Calculated properties

With GGA-PBE, we obtain for ordered In₀.₅Ga₀.₅AlO₃ (space group #146) a static dielectric constant of 13.7.

With GGA-PBE, we obtain for the In₃NAsSb(112̄0) surface (space group #156) (8.3 Å thick) an ionization potential of 4.73 eV.

Calculations on ordered W₀.₅Mo₀.₅GeSi (space group #99) with DFT-LDA yield a density of states within about 0.2 eV of the Fermi level of 0.163 states/eV per atom.

With r²SCAN, we obtain for Ru_Si[0] in ordered RuGe₀.₇₅Si₀.₂₅ (space group #146) (32-atom simulation cell, with respect to the elemental phases) a formation energy of 2.86 eV.